DFT results

formula; symmetry; method; result
GeCl₂F; I4/mmm; DFT-PBEsol; volume 23.9 Å^3/atom
CuAu₂Ge₄; R3̄m; PET-OMat-S (machine-learned potential); lowest optical phonon frequency at Γ (imaginary shown as negative) 23.30 1/cm